DFT results

Pb4Se5Sn (space group R-3m, #166) / DFT (r2SCAN) (remark: doubtful: it includes the strain energy of another functional's geometry) / formation energy: -0.62 eV per atom
TiNb2MoN4 (space group P3m1) / DFT (PBEsol) / formation energy: -1.46 eV per atom
As2BIn (space group P3m1, #156) / PET-OMat-S (machine-learned potential) / formation energy: 0.26 eV per atom
ordered W0.5Mo0.5O3 (space group Cmmm, #65) / DFT (r2SCAN) / formation energy: -2.14 eV per atom
ClCs6IS2 (space group P-6m2, #187) / DFT (PBE) / formation energy: -1.23 eV per atom
As3B3N8 (space group Pm, #6) / PET-OMat-S+D3(BJ) (machine-learned potential) / formation energy: 0.06 eV per atom
BaSrHf2O6 (space group I-42m) / SevenNet-l3i5 (machine-learned potential) / formation energy: -3.38 eV per atom
Ga3N2P (space group P63mc) / DFT (PBE) (remark: doubtful: it includes the strain energy of another functional's geometry) / formation energy: -0.16 eV per atom
CSi9 (space group I-4m2, #119) / vdW-DF-cx (remark: doubtful: it includes the strain energy of another functional's geometry) / formation energy: 0.16 eV per atom
MoSe2SnTe2 (space group P-6m2, #187) / PBE+D3(BJ) / formation energy: -0.28 eV per atom
GaIn3S2Se2 (space group R3m, #160) / DFT (LDA) (remark: doubtful: it includes the strain energy of another functional's geometry) / formation energy: -0.58 eV per atom
ordered Ta0.5Nb0.5N (space group C2, #5) / RPBE (remark: doubtful: it includes the strain energy of another functional's geometry) / formation energy: -1.00 eV per atom